the reaction Mo(CH2CHCH2)* → Mo* + CH2CHCH2* on Mo(321); optB88-vdW//rev-vdW-DF2 (remark: the same calculation in rev-vdW-DF2 missed its lab check; the barrier may be too low, as DFT didn't follow the whole path); activation barrier relative to the adsorbed reactant 0.63 eV
NH3 adsorbate layer on the mixed Ni–Si termination of NiSi(010) (axis convention b < a < c), slab cell with a surface area of 1.16 nm²; rev-vdW-DF2; work function of the adsorbate-covered surface at 6.9 per nm² 2.20 eV; mean net charge per adsorbate from Bader analysis, coverage 6.9 per nm² -0.11 e
an extra In atom in amorphous Ta4N5, relaxed from the largest voids, mean over sites; RPBE on r2SCAN geometries (remark: the same calculation in r2SCAN missed its lab check; a learned potential made the glass; other atoms move most in some hops; the glass settled further at some sites; single hops understate the barrier to diffusion); lowest hopping barrier (single jump) 1.55 eV; dissolution energy at the saddle point of the lowest-barrier hop, relative to bulk In 3.57 eV
beta-Si3N4 [P63/m], Ta on Si's site, charge +1; GGA-PBEsol (remark: its small supercell probably lowers the symmetry); separation between the tantalum atom and each of its 3 nearest nitrogen atoms 1.91 Å; Ta–N bond-stretching force constant (3 nearest N neighbours) 23.7 eV/Å²; 4th shortest Ta–N interatomic distance 1.93 Å; Ta–N stretching force constant for the 4th nearest N atom 21.5 eV/Å²
amorphous InGaZnO4 of low density (5.53 g/cm³), O atom (bonded to 2 In, 1 Ga and 1 Zn at 1.86 to 2.49 Å), defect-free, quenched sample 1; r2SCAN with semicore states (remark: such values missed their lab check; a learned potential made the glass); nuclear quadrupole coupling constant C_Q of ¹⁷O 3.67 MHz
β-Ga2O3 [C2/m], vacancy on O's site, fourfold O site, charge +2, no free-carrier scattering, 1e20 defects/cm³, averaged over directions; HSE06 (partly with r2SCAN force constants) + T-matrix and Boltzmann transport (remark: the same calculation in r2SCAN missed its lab check on dopants that give free carriers; the defect's scattering is probably a little low; a lower structure may have been missed; this charge state may not be the stable one); lattice thermal conductivity κ_L at 200 K 20.5 W m⁻¹ K⁻¹; lattice thermal conductivity κ_L at 400 K 10.2 W m⁻¹ K⁻¹; lattice thermal conductivity κ_L at 600 K 6.93 W m⁻¹ K⁻¹
Ge-Si bond-breaking step in wet etching of SiGe (modeled by the GeH(OH)2-SiH3 cluster) by liquid water, neat H₂O, direct path not via an adduct, 3 added explicit H₂O; ωB97M-V/SMD//B3LYP-D4 (remark: this method missed its lab check); relative Gibbs energy of the pre-reactive complex (25 °C, separated reactants as zero) 12.9 kJ mol⁻¹; ΔG‡(TS1) from separated reactants for Ge–O formation, Ge–Si cleavage and H transfer at 25 °C 165.2 kJ mol⁻¹; Gibbs energy with respect to the infinitely separated reactants of the intermediate with the bond cleaved and a new group attached to the centre at 25 °C 156.3 kJ mol⁻¹; product-complex free energy at 25 °C, referenced to the free reactants -14.1 kJ mol⁻¹
gas-phase formation of Nb(CH3)Br4 and Al(CH3)2Br from NbBr5 and Al(CH3)3 via ligand exchange; ωB97M-V//ωB97X-D3(BJ); Eckart tunnelling factor κ at 100 °C for the highest TS 1; Eckart tunnelling factor κ at 200 °C for the highest TS 1; Eckart tunnelling factor κ at 300 °C for the highest TS 1; Eckart tunnelling factor κ at 400 °C for the highest TS 1
Ru substituting for Al at the Σ5 (310)[001] symmetric tilt grain boundary in θ-CuAl2, substitutional at an Al site 2.3 Å from the GB plane, one solute per 0.91 nm²; r2SCAN meta-GGA (remark: not checked against measurements); segregation energy relative to a substitutional site in bulk CuAl2 (negative = favorable segregation) -0.41 eV
reaction Ru(acac)* + H* → Ru* + Hacac* on Ru(10-11), Hacac: acetylacetone (enol), acac: acetylacetonate; optB88-vdW//rev-vdW-DF2 (remark: the same calculation in rev-vdW-DF2 missed its lab check; close to its periodic image, so may depend on the cell's size; the saddle is only one stage's, and another may be higher; DFT didn't follow the whole path); E_act vs. separately adsorbed reactants 1.62 eV
gas-phase dissociation ScMe2(OH) → ScMe(OH) + CH3; r2SCAN-D4//ωB97X-D3(BJ) (remark: not checked against measurements); bond strength (BDE, 0 K) 2.70 eV
InP (indium phosphide) [F-43m], Sc replacing In at the coherent twin interface with (111) twin plane, rotational twin, charge state 0; PBEsol on rescaled r2SCAN geometries (VASP) (remark: not checked against measurements); E_seg at the site nearest the fault plane, negative for binding -0.036 eV
gaseous 1,3-C4F6, name: hexafluoro-1,3-butadiene; binary-encounter-Bethe (BEB) theory on Hartree-Fock orbitals with an ωB97M-V threshold (remark: not checked against measurements; its ionization threshold is unsure); total electron-impact ionization cross section Q_ion(70 eV) 10.2 Å²; total electron-impact ionization cross section Q_ion(100 eV) 11.1 Å²; total electron-impact ionization cross section Q_ion(200 eV) 10.3 Å²; total electron-impact ionization cross section Q_ion(500 eV) 6.85 Å²; total electron-impact ionization cross section Q_ion(1000 eV) 4.38 Å²
gas-phase reaction Zr(NMe2)3(O2CH) → ZrH(NMe2)3 + CO2; r2SCAN-D4//PBE0-D3(BJ) (remark: not checked against measurements; the saddle lies below the separated products); one-step enthalpic barrier at 298 K 172.9 kJ mol⁻¹
monoclinic hafnium oxide [P21/c], substitutional phosphorus impurity at the hafnium site, q = +1, P relaxed off-site, no electron–phonon scattering, defect density 1e20 cm⁻³, isotropic average; PBEsol (partly with r2SCAN force constants) + T-matrix and Boltzmann transport (remark: the same calculation in r2SCAN missed its lab check on dopants that give free carriers; the defect's scattering is probably a little low; the host's anharmonic force constants fit less well than usual); lattice thermal conductivity κ_L at 200 K 12.1 W m⁻¹ K⁻¹; lattice thermal conductivity κ_L at 400 K 7.08 W m⁻¹ K⁻¹; lattice thermal conductivity κ_L at 600 K 5.20 W m⁻¹ K⁻¹
w-Al0.67Sc0.33N:Gd with Gd at 12.5% of cation sites, σ = 0, single SQS configuration, Al26Sc16Gd6N48; GGA-PBEsol (remark: the same calculation in r2SCAN+rVV10 missed its lab check); in-plane optical dielectric constant (perpendicular to c) 5.89; extraordinary component of the high-frequency dielectric tensor, E ∥ c 6.17